1. MgSc2Au4In (R-3m), (11-20) surface, 11.7 Å film: r²SCAN surface energy 1.09 J/m2
2. (100) Ag3AsSe4 surface (Pmn2_1, orthorhombic), film thickness 15.9 Å: PET-OMat-S (machine-learned potential) surface energy 0.16 J/m2